Calculated properties

Task: estimate the ωB97M-V/SMD//B3LYP-D4 with no outer waters result for the aqueous [Ni(NH3)(H2O)5]³⁺ ion (six-coordinate octahedral, total spin 1/2).
Answer: IAO partial charge of Ni 1.57 e, intrinsic atomic orbital charge on the ammonia ligand 0.49 e, average intrinsic atomic orbital (IAO) charge per coordinated water molecule 0.19 e, most positive IAO partial charge among the hydrogen atoms 0.462 e and spin population on Ni 0.94

Q: What does ωB97M-V/SMD//B3LYP-D4 with no outer waters give for aqueous [Ni(NH3)4(H2O)2]³⁺ (octahedral, doublet)?
A: The IAO partial charge of Ni is 1.48 e, the average IAO charge per NH3 ligand is 0.33 e, the average intrinsic atomic orbital (IAO) charge per coordinated water molecule is 0.10 e, the most positive IAO partial charge among the hydrogen atoms is 0.438 e and the spin population on Ni is 0.95.